Computed values

Compound & Space group & System & Theory & Remark & Result \\
\hline
V_O defect in the interface region of a-La2O3 on a-HfO2 & - & 2.2 Å into the amorphous HfO2 from interface 2, at a site bonded to 4 Hf & HSE06 & one site in one model; the defect moves or rebonds away from this site & total spin magnetisation in charge state +2 0.00 μB; minimum Hf–Hf distance across the vacancy (q = +2) 3.31 angstrom \\
GaAs (gallium arsenide) & - & defect pair of silicon at the gallium position and nitrogen at the arsenic position, charge 0, spin 1/2, about Cs symmetry, nucleus: Si with 1 N at 1.83 Å and 3 As at 2.45 to 2.46 Å, part of the defect and with the most spin & HSE06 & this charge is never the stable one; probably depends on the cell's size; the isotropic part lacks core polarization & ²⁹Si a_iso -334 MHz; axial spin-dipolar term b of the ²⁹Si A-tensor (A∥ = a_iso + 2b) -1.80 MHz \\
Si3N4/GaN (polar faces) & - & Ga atom (bonded to 3 N at 1.87 to 1.88 Å and 1 H at 1.93 Å; bonded to the added H; 3.3 Å into the GaN from the interface at the N face (000-1) of GaN) at interstitial H (charge +1; 5.2 Å into the GaN from the interface at the N face (000-1) of GaN) in a stack & r2SCAN ΔSCF on HSE06 geometries & atoms' shifts narrowly missed their lab check; one small model of the interface & Ga 2p BE shift vs. the same atom without the defect 1.30 eV \\
4H-SiC & P63mc & S on C's site next to a vacancy of Si, 4H polytype, charge -1, spin 1/2, on the hexagonal site of C and the quasi-cubic site of Si, about C1 symmetry & PBEsol on HSE06 geometries & - & net unpaired spin on all carbon atoms combined 0.90 electrons; net unpaired spin on all sulfur atoms combined 0.02 electrons; net unpaired spin on all silicon atoms combined 0.09 electrons \\
single C atom adsorbed on monolayer WS2 & - & - & r2SCAN+rVV10 & - & d_min(adatom–S) at the lowest-energy adsorption site 1.71 angstrom; elevation above the unadsorbed surface's outermost atom at the energetically lowest site 1.69 angstrom; Bader charge in the ground-state adsorption site -0.21 e; abs(m_s) of the adatom from Hirshfeld partitioning, lowest-energy adsorption site 1.26 μB \\
RuSi (ruthenium monosilicide) & Pm-3m & cobalt diffusion via vacancies, on Ru's site, paired with a vacancy of Ru & r2SCAN & not checked against measurements; an upper bound; activation energies built on it missed their lab check & E_m (3D) 3.88 eV; E_saddle,max (solute hops) − E_min (solute–vacancy pair) 3.02 eV \\
MIM structure with a monoclinic HfO2(001) dielectric and TiN(111) electrodes & - & O atom (bonded to 3 Hf at 2.02 to 2.20 Å; 2.4 Å from the defect's centre; 3.2 Å into the monoclinic HfO2(001) from the electrode's outer plane) at an O vacancy (0.9 Å outside the electrode's outer plane) in a stack & PBEsol ΔSCF on r2SCAN geometries & atoms' shifts narrowly missed their lab check; one small model of the interface; the shift's zero is unsure by a few tenths of an eV & BE(O 1s) − mean BE(O 1s in defect-free monoclinic HfO2(001), 3–5.5 Å from the metal) -0.29 eV; initial-state part of the O 1s XPS chemical shift, measured from the mean line position 3–5.5 Å away from the metal in (001)-oriented monoclinic HfO2 with the defect absent -0.15 eV; final-state contribution to the O 1s core-level shift relative to the average line 3 to 5.5 Å from the metal in defect-free monoclinic HfO2(001) -0.14 eV \\
sapphire (alumina) & - & oxygen-vacancy-assisted migration of oxygen-site sulfur, path: the lowest for long-range travel within one plane, charge 0 & HSE06 & a rival form or path lies close; not checked against measurements & lowest principal value of the migration dipole tensor, P_saddle − ⟨P_ground⟩ with the ground state averaged over its orientations (positive when it dilates the lattice) 0.6 eV; middle eigenvalue of ΔP = P_saddle − ⟨P_ground state⟩, with ⟨ ⟩ the average over orientations (positive for lattice expansion) 10.5 eV; max. principal value of the migration dipole tensor, transition state minus orientational average of the ground state (> 0 for expansion) 11.8 eV \\
single oxygen vacancy flanked by 2 N that substitute for 2 O, near the interface of amorphous Al2O3 on amorphous InGaZnO4 & - & 0.4 Å into the amorphous Al2O3 from interface 2 & TASK & one site in one model; shallow levels aren't counted; involves a charge at which two N have bonded as N2 or its anion; the defect moves or rebonds away from this site; includes a wider rearrangement of the stack & equilibrium trap charge state with E_F at E_v of a-InGaZnO4 6 e \\
in-plane diffusion of Zn in the Σ3 (111)/[1-10] symmetric tilt GB of BCC Mo & - & - & RPBE & the same calculation in r2SCAN missed its lab check & substitutional Zn energy relative to the most stable Zn site there 0.00 eV; relative energy of the substitutional Zn–vacancy pair on Mo sites, referenced to the most stable Zn state there 0.61 eV; interstitial or interstitialcy Zn defect energy, with the most stable Zn state there as zero 0.32 eV \\
interstitial H near the interface of Hf0.5Zr0.5O2/SiO2 on Si(001) & - & 0.7 Å into the amorphous SiO2 from interface 2, the first interface of SiO2 with Hf0.5Zr0.5O2, bonded to 1 O at charge +1, bonded to 1 Si at charge -1 & HISS & one site in one model; shallow levels aren't counted; includes a wider rearrangement of the stack; its depth differs with its charge & equilibrium trap charge state with E_F at E_v of Si 1 e; defect charge state with the Fermi level at the Si conduction band edge -1 e \\
Rh (rhodium) & Fm-3m & cleavage along the (211) plane, cut between atomic planes 0.78 Å apart & r2SCAN & r2SCAN probably overstates the clean faces' magnetism & largest local moment μ_max for a cleavage gap opened by 1.4 Å without relaxation 0.53 μB; largest local moment μ_max for a cleavage gap opened by 1.9 Å without relaxation 0.69 μB; largest local moment μ_max for a cleavage gap opened by 2.6 Å without relaxation 0.76 μB; largest local moment μ_max for a cleavage gap opened by 3.6 Å without relaxation 0.79 μB; maximum atomic moment m_max in the large-separation limit of rigid cleavage 0.80 μB \\